Calculated properties

InGaAlP3 (P2_1), neutral missing phosphorus atom (v_{P}) (next to 1 Al, 2 Ga and 1 In), vs. pure elements, 24 atoms/cell by DFT-PBEsol (remark: doubtful) => formation enthalpy 2.99 eV